PBE gives Sc2BN3 (I4/mmm) an electronic DOS in a window of about ±0.2 eV centered on the Fermi energy of 0.045 states/eV per atom, a polycrystalline shear modulus in the Voigt-Reuss-Hill approximation of 78.63 GPa, a Young's modulus (Voigt–Reuss–Hill average) of 193.2 GPa, an elastic tensor component C11 of 199.0 GPa, an elastic tensor component C12 of 15.56 GPa and an elastic tensor component C13 of 75.50 GPa.
PBE predicts that ZrMoN2 (P-3m1) has an electronic DOS in a window of about ±0.2 eV centered on the Fermi energy of 0.313 states/eV per atom and a mean Fermi velocity ⟨v_F⟩ of 3.632 10⁵ m/s.
LAK predicts that KInOSe (Pmm2) (+2.4% uniaxial strain along [100], other dimensions held) has an electronic DOS in a window of about ±0.2 eV centered on the Fermi energy of 0.058 states/eV per atom.
PBE gives MnCo2Pd (P4mm) an electronic DOS in a window of about ±0.2 eV centered on the Fermi energy of 0.732 states/eV per atom, a mean Fermi velocity ⟨v_F⟩ of 3.046 10⁵ m/s, a DOS spin polarization near E_F of -51.36 % and a largest on-site spin moment of 3.499 μB.
PBE predicts that Sn2SbNbO6 (Pmm2) has an electronic DOS in a window of about ±0.2 eV centered on the Fermi energy of 0.237 states/eV per atom.
PBEsol predicts that Ag5CdPb2 (Pmm2) (on the lattice of Ag5CdSn2) has an electronic DOS in a window of about ±0.2 eV centered on the Fermi energy of 0.272 states/eV per atom.
PBE gives Co3PdSi4 (R3) an electronic DOS in a window of about ±0.2 eV centered on the Fermi energy of 0.434 states/eV per atom.
PW91 gives Fe4Co3 (R-3m) (at 2.5 GPa) an electronic DOS in a window of about ±0.2 eV centered on the Fermi energy of 1.297 states/eV per atom, a DOS spin polarization near E_F of -40.89 % and a largest on-site spin moment of 2.456 μB.